Simulation summary

reaction Rh(C2H4)(Cp)* → Rh(Cp)* + C2H4* on Rh(100) by r2SCAN+rVV10//rev-vdW-DF2 (remark: the same calculation in rev-vdW-DF2 missed its lab check; a bond is so stretched that an adsorbate may be little more than its pieces; a pose with a barely broken bond is lower; the barrier may be far too high, as the path may not begin at the reactant's lowest pose) => activation energy from the adsorbed reactant 0.70 eV
Al(N(CH₃)₂)2(C5H5)_ads → Al(N(CH₃)₂)2_ads + C5H5_ads on the Al-terminated RuAl (100) surface by r2SCAN+rVV10//rev-vdW-DF2 (remark: the same calculation in rev-vdW-DF2 missed its lab check; an adsorbate's ring lies on the surface, and has nearly left its metal) => activation energy from the adsorbed reactant 0.46 eV
the reaction Ru(dmbd)(CO)3* → Ru(CO)3* + dmbd* on Ru(0001) precovered with 3.8 NH per nm², 1.59 nm² cell, dmbd: 2,3-dimethylbutadiene by RPBE//rev-vdW-DF2 (remark: a ligand is bound by another atom than usual; a lower path may have been missed; only an estimate, as no saddle converged) => activation energy from the adsorbed reactant 1.77 eV
*N₂O → *NO + *N on PF₃*-precovered Ir(111), 2.9 PF₃* nm⁻², in-plane cell area 1.03 nm² by rev-vdW-DF2 (remark: this method missed its lab check on clean surfaces' barriers; the barrier may be too high, as the path starts above the reactants' lowest state; the saddle has no imaginary mode on a rigid slab; an earlier saddle may be higher) => activation energy from the adsorbed reactant 0.47 eV, E_a of the reverse step, with the products adsorbed apart as the reference 1.66 eV, E_TS relative to the gas-phase reactant -0.17 eV, TS energy shift, covered minus clean surface, gas-referenced 0.08 eV